## ordered Ga0.4Al0.6N (space group Imm2, No. 44), [001]–[100] shear strain: +2.25%
mBJ results
remark: doubtful
hole mass (harmonic mean over directions): 0.717 m_e

## In3Y6O2 (space group I4/mmm, No. 139), (001)-plane biaxial strain: +2.4%
HISS results
density of states within about 0.4 eV of the Fermi level: 0.313 states/eV per atom
energy relative to the unstrained cell: 9.565 meV/atom
mean in-plane stress, positive in tension: 2.903 GPa

## Ga4AuPt3 (space group P4/mmm, No. 123)
PBEsol results
density of states within about 0.2 eV of the Fermi level: 0.319 states/eV per atom

## corundum-type Mg4Ta2O9 (space group P-3c1), +1.5% biaxial strain in the (0001) plane
GLLB-SC results
calculated smallest direct gap: 7.104 eV

## Sn4Ge2Se3Te3 (space group P2/m, No. 10), under 2 GPa pressure
PBEsol results
volume: 26.0 Å³ per atom

## PdFe4 (space group C2/m), on the lattice of PdNi4
r²SCAN results
magnetic moment: 2.30 μB per atom

## BiAgNa2S4 (space group P-42c, No. 112), P-4 atomic arrangement with 67% mixed pairs
PET-OMAD-S (machine-learned potential) results
volume: 27.3 Å³ per atom

## Al4CuPtCaSr (space group P1, No. 1)
PBEsol results
volume: 20.2 Å³ per atom

## Sn2Pb4SeTe5 (space group P3m1, No. 156)
MACE-MPA-0 (machine-learned potential) results
bulk modulus: 36 GPa

## CsLaSe2 (space group R-3m, No. 166)
PBEsol+SOC results
electron effective mass: 0.54 electron masses

## HfTi4Se10 (space group P-3m1), on the lattice of HfSn4Se10
r²SCAN+rVV10 results
mean distance to the nearest neighbour: 2.632 Å
mean distance from the Ti site to its 6 nearest neighbours: 2.619 Å

## ZnZr2C (space group P63/mmc, No. 194)
PBEsol results
volume: 16.6 Å³ per atom

## MoNbTaS6 (space group Cm, No. 8)
r²SCAN+D3(BJ) results
volume: 19.4 Å³ per atom

## Zn4CdSe3Te2 (space group Cm, No. 8), (001)-plane biaxial strain: +0.8%
r²SCAN results
remark: doubtful
hole mass (harmonic mean over directions): 0.280 m_e

## IrLa2O5 (space group I4/m, No. 87)
MACE-MPA-0 (machine-learned potential) results
formation energy: -2.62 eV per atom

## TlY2RbSe4 (space group P-6m2, No. 187), +2% biaxial (11-20) strain at constant perpendicular cell length
PBEsol results
hole mass (harmonic mean over directions): 0.591 m_e
energy relative to the unstrained cell: 6.586 meV/atom
mean in-plane stress, positive in tension: 1.804 GPa